Calculated properties

rhombohedral Fe6 Ge4 Li1 (space group R-3m, rhombohedral) by r²SCAN+rVV10 => DOS near E<sub>F</sub> (about ±0.4 eV) 0.449 states/eV per atom, spin polarization near E<sub>F</sub> -17.00 %, largest single-site spin moment (m<sub>max</sub>) 2.385 Bohr magnetons
tetragonal As1 Cr1 Fe1 (space group P4/nmm, tetragonal) by PBEsol (remark: doubtful) => atomic volume 12.5 Å^3/atom
monoclinic Cl3 Li2 N3 Na1 Sc3(010) surface (space group Cm, monoclinic), 5.0 Å thick layer by PBEsol => surface energy 1.02 J m⁻²
WMoTe4 (space group Pmn21), sheet, 4 layers by PBE+D3(BJ) (remark: doubtful) => electron work function 4.37 eV
In3AsSb2 (space group P3m1), (11-20) surface, 6.8 Å film by PBEsol => IP 4.72 eV
tetragonal Ru2 Ta1 Ti1(110) surface (space group P4/mmm, tetragonal), 4.3 Å thick layer by PBEsol => surface energy 2.47 J m⁻²
monoclinic Al1 B3 N2 P2 (space group Cm, monoclinic), neutral v<sub>P</sub> (3-fold site), 32-atom cell, chemical potentials of the pure elements by MACE-MPA-0+D3(BJ) (machine-learned potential) => formation energy E<sub>f</sub> 0.89 eV
monoclinic ordered Si<sub>0.5</sub>Ge<sub>0.5</sub>(001) surface (space group C2/m, monoclinic), H-terminated 6.7 Å slab by PBEsol => film thickness t between the outermost non-hydrogen atom centers 6.491 angstrom, d<sub>min</sub> (non-H atoms only) 2.348 angstrom
tetragonal F2 Ta1 Te1 (space group P4/mmm, tetragonal), As<sub>Te</sub>, 1 out of 8 by PBEsol => substitution energy E<sub>sub</sub> 0.27 eV
orthorhombic Ag3 Cu1 Sn2(010) surface (space group Immm, orthorhombic), 6.3 Å thick layer by PBEsol => electron work function 4.35 eV
rhombohedral Bi1 Na1 O6 Sr3 (space group R-3c, rhombohedral) by PBE => length of lattice vector a 10.07 angstrom, lattice constant c 11.88 angstrom, density ρ 5.642 g/cm3, average nearest-neighbour interatomic distance 2.268 angstrom, average distance from Bi to its 6 nearest neighbors 2.137 angstrom
hexagonal Hf1 Mn2 (space group P6<sub>3</sub>/mmc, hexagonal) by r²SCAN (remark: doubtful: a missing or small moment may come from starting with too little spin, or none) => DOS near E<sub>F</sub> (about ±0.4 eV) 1.220 states/eV per atom